We ran r2SCAN+rVV10 on anatase TiO2 with 1 Al for Ti and 1 interstitial Li in 16 formula units (lowest arrangement found, stress-free, space group C2) (remark: not checked against measurements) and found that its effective coordination number of Al is 6, its largest displacement of Al from its ideal site is 0.02 Å, its largest displacement of O from its ideal site is 0.06 Å, its mean bond length of Li is 1.876 Å, its shortest bond of Li is 1.866 Å and its effective coordination number of Li is 4.